trigonal B4 Nb1 S2 Ta3 (space group P3m1) by r²SCAN+rVV10 => volume 13.3 Å³/atom